Calculated properties

We ran DFT-HSE06 on Ni replacing Ru (NiRu) in modified-fluorite RuO$_2$ (1 in 16) and found that its density of states within about 0.4 eV of the Fermi energy is 0.241 states/eV per atom.

We ran LAK on NiPdGe (P4/nmm) and found that its density of states within about 0.4 eV of the Fermi energy is 0.207 states/eV per atom.

We ran DFT-r2SCAN on CuCa$_2$O$_3$ (Immm) and found that its density of states within about 0.4 eV of the Fermi energy is 0.122 states/eV per atom.

We ran DFT-PBEsol on Ag substituting for Sn in Ni3Sn (P63/mmc) (1 in 6) and found that its density of states within about 0.4 eV of the Fermi energy is 1.156 states/eV per atom.

We ran DFT (LDA) on Zn$_4$Cu$_3$Ru (P4/mmm) and found that its density of states within about 0.4 eV of the Fermi energy is 0.376 states/eV per atom.

When Cu replacing Rh (CuRh) (site 1 of 2) in NiRh$_4$Ca$_2$B$_4$ (Fmmm) (1 in 12) is calculated with DFT-r2SCAN, the density of states within about 0.4 eV of the Fermi energy is 0.208 states/eV per atom.

We ran DFT-PBEsol on Ta substituting for W in C14 Be2W (P63/mmc) (1 in 12) and found that its density of states within about 0.4 eV of the Fermi energy is 0.267 states/eV per atom.

When Zn substituting for Co (site 1 of 2) in FeCo2NiSe6 (R3) (1 in 6) is calculated with DFT-r2SCAN, the density of states within about 0.4 eV of the Fermi energy is 0.483 states/eV per atom, the spin polarisation of the electronic states near the Fermi level is 4.01 %, the total spin magnetic moment of the cell is 6.85 Bohr magnetons and the maximum spin magnetic moment on a single atom is 1.968 Bohr magnetons.